When Ti₃Fe₄Zn [P4/mmm] is calculated with r2SCAN, the field gradient Vzz (Zn) is -0.75 ×10²¹ V/m², the field gradient's asymmetry (Zn) is 0.00, the quadrupole coupling size (Zn) is 2.22 MHz and the highest NQR line (Zn) is 0.667 MHz.
When LaMg₁₀Zn₂ [Fmmm] is calculated with r2SCAN, the field gradient Vzz (La) is -2.16 ×10²¹ V/m², the field gradient's asymmetry (La) is 0.68, the quadrupole coupling size (La) is 10.7 MHz, the highest NQR line (La) is 2.19 MHz, the field gradient Vzz (Zn) is -1.72 ×10²¹ V/m² and the field gradient's asymmetry (Zn) is 0.06.
When ScSbTe [Pnma] is calculated with r²SCAN+rVV10, the field gradient Vzz (Sc) is -1.53 ×10²¹ V/m², the field gradient's asymmetry (Sc) is 0.40, the quadrupole coupling size (Sc) is 8.13 MHz, the highest NQR line (Sc) is 1.71 MHz, the field gradient Vzz (Sb) is -34.6 ×10²¹ V/m² and the field gradient's asymmetry (Sb) is 0.02.
We ran r2SCAN on RbBa₂PaO₅ [Immm] and found that its field gradient Vzz (Rb) is 6.50 ×10²¹ V/m², its field gradient's asymmetry (Rb) is 0.04, its quadrupole coupling size (Rb) is 21.0 MHz, its highest NQR line (Rb) is 10.5 MHz, its field gradient Vzz (Ba) is 10.8 ×10²¹ V/m² and its field gradient's asymmetry (Ba) is 0.48.
We ran r²SCAN+rVV10 on Rb₈H₃Cl₄F [R3̄m] and found that its field gradient Vzz (H) is -0.022 ×10²¹ V/m², its field gradient's asymmetry (H) is 0.27, its quadrupole coupling size (H) is 0.0015 MHz, its highest NQR line (H) is 0.0013 MHz, its field gradient Vzz (F) is -0.24 ×10²¹ V/m² and its field gradient's asymmetry (F) is 0.00.
We ran r2SCAN on Y₂Cu₆Al [P3̄m1] and found that its field gradient Vzz (Al) is 0.61 ×10²¹ V/m², its field gradient's asymmetry (Al) is 0.00, its quadrupole coupling size (Al) is 2.18 MHz and its highest NQR line (Al) is 0.653 MHz.
When TlGaSiO₄ [P6₃] is calculated with r2SCAN, the field gradient Vzz (Si) is 0.40 ×10²¹ V/m² and the field gradient's asymmetry (Si) is 0.00.
When TlY₂CuSe₄ [Cmcm] is calculated with r²SCAN+rVV10, the field gradient Vzz (Tl) is 6.68 ×10²¹ V/m², the field gradient's asymmetry (Tl) is 0.21, the field gradient Vzz (Y) is 0.63 ×10²¹ V/m², the field gradient's asymmetry (Y) is 0.26, the field gradient Vzz (Cu) is 2.33 ×10²¹ V/m² and the field gradient's asymmetry (Cu) is 0.94.
We ran r2SCAN on AgIn(BF₄)₂ [P3̄] and found that its field gradient Vzz (B) is 0.097 ×10²¹ V/m², its field gradient's asymmetry (B) is 0.00, its quadrupole coupling size (B) is 0.095 MHz and its highest NQR line (B) is 0.048 MHz.
When MgHgS2 [P3m1] is calculated with r2SCAN, the field gradient Vzz (Mg) is 0.24 ×10²¹ V/m², the field gradient's asymmetry (Mg) is 0.00, the quadrupole coupling size (Mg) is 1.17 MHz and the highest NQR line (Mg) is 0.350 MHz.
When LiSi₂BO₆ [Ibam] is calculated with r2SCAN, the field gradient Vzz (Li) is -0.168 ×10²¹ V/m², the field gradient's asymmetry (Li) is 0.25, the quadrupole coupling size (Li) is 0.163 MHz, the highest NQR line (Li) is 0.082 MHz, the field gradient Vzz (Si) is 1.02 ×10²¹ V/m² and the field gradient's asymmetry (Si) is 0.32.
We ran r2SCAN on Sc₂Zn₃Ga₃ [Pmmm] and found that its field gradient Vzz (Sc) is 0.25 ×10²¹ V/m², its field gradient's asymmetry (Sc) is 0.49, its quadrupole coupling size (Sc) is 1.35 MHz and its highest NQR line (Sc) is 0.283 MHz.
When ScNi2B2C [I4/mmm] is calculated with r2SCAN, the field gradient Vzz (Sc) is 3.07 ×10²¹ V/m², the field gradient's asymmetry (Sc) is 0.00, the quadrupole coupling size (Sc) is 16.4 MHz, the highest NQR line (Sc) is 3.51 MHz, the field gradient Vzz (Ni) is 2.88 ×10²¹ V/m² and the field gradient's asymmetry (Ni) is 0.00.
We ran r2SCAN on Sc₂CoIr [P4/mmm] and found that its field gradient Vzz (Sc) is -0.14 ×10²¹ V/m², its field gradient's asymmetry (Sc) is 0.00, its quadrupole coupling size (Sc) is 0.723 MHz, its highest NQR line (Sc) is 0.155 MHz, its field gradient Vzz (Co) is 0.79 ×10²¹ V/m² and its field gradient's asymmetry (Co) is 0.00.
When WCo₂Ni [P4/mmm] is calculated with r2SCAN, the field gradient Vzz (Ni) is -0.38 ×10²¹ V/m², the field gradient's asymmetry (Ni) is 0.00, the quadrupole coupling size (Ni) is 1.48 MHz and the highest NQR line (Ni) is 0.740 MHz.
When Ca₂Ni₅Ga₄ [Fmmm] is calculated with r2SCAN, the field gradient Vzz (Ca) is 1.75 ×10²¹ V/m², the field gradient's asymmetry (Ca) is 0.94, the quadrupole coupling size (Ca) is 1.72 MHz, the highest NQR line (Ca) is 0.334 MHz, the field gradient Vzz (Ga) is -9.08 ×10²¹ V/m² and the field gradient's asymmetry (Ga) is 0.48.
When ScPd14In [P4/mmm] is calculated with r2SCAN, the field gradient Vzz (Sc) is -0.75 ×10²¹ V/m², the field gradient's asymmetry (Sc) is 0.00, the quadrupole coupling size (Sc) is 3.97 MHz, the highest NQR line (Sc) is 0.851 MHz, the field gradient Vzz (In) is -0.40 ×10²¹ V/m² and the field gradient's asymmetry (In) is 0.00.
We ran r2SCAN on Au₆Zn₅Sn [P2/m] and found that its field gradient Vzz (Sn) is -7.55 ×10²¹ V/m² and its field gradient's asymmetry (Sn) is 0.39.
When C₁₂H₁₂AgN₃O₅ [P1̄] is calculated with r²SCAN+rVV10, the field gradient Vzz (Ag) is 13.9 ×10²¹ V/m² and the field gradient's asymmetry (Ag) is 0.30.
When BaMnO₂Cl [Cmcm] is calculated with r²SCAN+U, the field gradient Vzz (Cl) is 0.97 ×10²¹ V/m², the field gradient's asymmetry (Cl) is 0.06, the quadrupole coupling size (Cl) is 1.92 MHz and the highest NQR line (Cl) is 0.960 MHz.
We ran r2SCAN on CaFe₃Ge₂ [P6₃/mmc] and found that its field gradient Vzz (Ca) is -0.63 ×10²¹ V/m², its field gradient's asymmetry (Ca) is 0.00, its quadrupole coupling size (Ca) is 0.626 MHz, its highest NQR line (Ca) is 0.134 MHz, its field gradient Vzz (Ge) is 2.45 ×10²¹ V/m² and its field gradient's asymmetry (Ge) is 0.00.
We ran r2SCAN on NdOs2B2 [Fddd] and found that its field gradient Vzz (B) is -1.33 ×10²¹ V/m², its field gradient's asymmetry (B) is 0.68, its quadrupole coupling size (B) is 1.30 MHz and its highest NQR line (B) is 0.699 MHz.
We ran r2SCAN on VMn₂Rh₃ [Pmmm] and found that its field gradient Vzz (V) is -1.28 ×10²¹ V/m², its field gradient's asymmetry (V) is 0.98, its quadrupole coupling size (V) is 1.61 MHz, its highest NQR line (V) is 0.309 MHz, its field gradient Vzz (Mn) is -0.94 ×10²¹ V/m² and its field gradient's asymmetry (Mn) is 0.58.
When Hf₄GeAs₃ [P3̄m1] is calculated with r2SCAN, the field gradient Vzz (Ge) is 2.48 ×10²¹ V/m², the field gradient's asymmetry (Ge) is 0.00, the quadrupole coupling size (Ge) is 11.7 MHz and the highest NQR line (Ge) is 1.96 MHz.
When Fr₄CrS₄ [P4₂/nmc] is calculated with r²SCAN+rVV10, the field gradient Vzz (Fr) is 13.5 ×10²¹ V/m², the field gradient's asymmetry (Fr) is 0.49, the field gradient Vzz (Cr) is 1.17 ×10²¹ V/m², the field gradient's asymmetry (Cr) is 0.01, the quadrupole coupling size (Cr) is 4.25 MHz and the highest NQR line (Cr) is 2.12 MHz.
We ran r2SCAN on LiAcTeO₅ [C2/c] and found that its field gradient Vzz (Li) is 0.167 ×10²¹ V/m², its field gradient's asymmetry (Li) is 0.37, its quadrupole coupling size (Li) is 0.161 MHz, its highest NQR line (Li) is 0.083 MHz, its field gradient Vzz (Ac) is 50.3 ×10²¹ V/m² and its field gradient's asymmetry (Ac) is 0.53.
When BaLaMg₂Ru [P4/mmm] is calculated with r2SCAN, the field gradient Vzz (Ba) is -3.09 ×10²¹ V/m², the field gradient's asymmetry (Ba) is 0.00, the quadrupole coupling size (Ba) is 17.6 MHz, the highest NQR line (Ba) is 8.81 MHz, the field gradient Vzz (La) is 17.0 ×10²¹ V/m² and the field gradient's asymmetry (La) is 0.00.
When BaLaS₂ [P6₃/mmc] is calculated with r²SCAN+rVV10, the field gradient Vzz (Ba) is -7.31 ×10²¹ V/m², the field gradient's asymmetry (Ba) is 0.00, the quadrupole coupling size (Ba) is 41.7 MHz, the highest NQR line (Ba) is 20.9 MHz, the field gradient Vzz (La) is 2.09 ×10²¹ V/m² and the field gradient's asymmetry (La) is 0.00.
When BaSr4H10 [R-3m] is calculated with r2SCAN, the field gradient Vzz (Ba) is -1.77 ×10²¹ V/m², the field gradient's asymmetry (Ba) is 0.00, the quadrupole coupling size (Ba) is 10.1 MHz and the highest NQR line (Ba) is 5.04 MHz.
When K₂AuP [Cmcm] is calculated with r²SCAN+rVV10, the field gradient Vzz (K) is -1.22 ×10²¹ V/m², the field gradient's asymmetry (K) is 0.86, the quadrupole coupling size (K) is 1.77 MHz, the highest NQR line (K) is 0.989 MHz, the field gradient Vzz (P) is -3.75 ×10²¹ V/m² and the field gradient's asymmetry (P) is 0.20.
When KBaUS₄ [I4mm] is calculated with r²SCAN+rVV10, the field gradient Vzz (K) is -0.68 ×10²¹ V/m², the field gradient's asymmetry (K) is 0.00, the quadrupole coupling size (K) is 0.987 MHz, the highest NQR line (K) is 0.493 MHz, the field gradient Vzz (Ba) is -6.11 ×10²¹ V/m² and the field gradient's asymmetry (Ba) is 0.00.
When K₃TlCr₂O₈ [P3̄m1] is calculated with r2SCAN, the field gradient Vzz (Tl) is -12.2 ×10²¹ V/m², the field gradient's asymmetry (Tl) is 0.00, the field gradient Vzz (Cr) is -0.96 ×10²¹ V/m², the field gradient's asymmetry (Cr) is 0.00, the quadrupole coupling size (Cr) is 3.49 MHz and the highest NQR line (Cr) is 1.74 MHz.